Calculated properties

Task: estimate the DFT (r2SCAN) result for a (102)-oriented surface of ZnGa$_6$GeP$_8$ (P$\bar{4}$2m, #111).
Answer: specific surface energy 0.93 J m⁻²

Task: estimate the r2SCAN+rVV10 result for Fm$\bar{3}$m SrS (100) with a Fm$\bar{3}$m YSb (100) overlayer (remark: this method failed a lab check: work of separation).
Answer: ideal work of separation 1.13 J m⁻²

Task: estimate the r2SCAN+rVV10 result for R$\bar{3}$m TlBiS$_2$ (0001) with a Fm$\bar{3}$m Cu (110) overlayer (remark: this method failed a lab check: work of separation).
Answer: ideal work of separation 0.632 J m⁻²

Q: What does r2SCAN+rVV10 give for Pm-3m SrTiO3(100) on P-4m2 Ga2AsP(001) [zincblende (100)], fit 3?
A: The ideal work of separation is 1.40 J m⁻², the shortest interatomic distance across the interface is 1.87 angstrom and the interface dipole (ID) is -0.356 eV.

Q: What does r2SCAN+rVV10 give for Fm-3m RbBr(100) on Fm-3m TbN(100)?
A: The ideal work of separation is 0.329 J m⁻², the shortest interatomic distance across the interface is 3.26 angstrom and the interface dipole (ID) is -1.05 eV.

Task: estimate the HSE06 + SOC result for In0.625Al0.1875Ga0.1875As/In0.375Al0.625As0.875Sb0.125 on InP(001).
Answer: conduction band offset E$_c$(In$_{0.375}$Al$_{0.625}$As$_{0.875}$Sb$_{0.125}$) − E$_c$(In$_{0.625}$Al$_{0.1875}$Ga$_{0.1875}$As) 0.520 eV, valence band offset E$_v$(In$_{0.625}$Al$_{0.1875}$Ga$_{0.1875}$As) − E$_v$(In$_{0.375}$Al$_{0.625}$As$_{0.875}$Sb$_{0.125}$) 0.0202 eV, calculated band gap E$_g$ of In$_{0.625}$Al$_{0.1875}$Ga$_{0.1875}$As 0.856 eV and calculated band gap E$_g$ of In$_{0.375}$Al$_{0.625}$As$_{0.875}$Sb$_{0.125}$ 1.40 eV

Q: What does r2SCAN+rVV10 give for Fm-3m Xe(110) on R-3m CuInO2(01-12)?
A: The ideal work of separation is 0.226 J m⁻², the shortest interatomic distance across the interface is 3.46 angstrom and the interface dipole (ID) is -0.562 eV.

Q: What does HSE06 + SOC give for In0.25Ga0.75As/In0.5625Al0.4375P on In0.25Ga0.75As(001)?
A: The conduction band offset E$_c$(In$_{0.5625}$Al$_{0.4375}$P) − E$_c$(In$_{0.25}$Ga$_{0.75}$As) is 0.527 eV, the valence band offset E$_v$(In$_{0.25}$Ga$_{0.75}$As) − E$_v$(In$_{0.5625}$Al$_{0.4375}$P) is 0.669 eV, the calculated band gap E$_g$ of In$_{0.25}$Ga$_{0.75}$As is 0.883 eV and the calculated band gap E$_g$ of In$_{0.5625}$Al$_{0.4375}$P is 2.08 eV.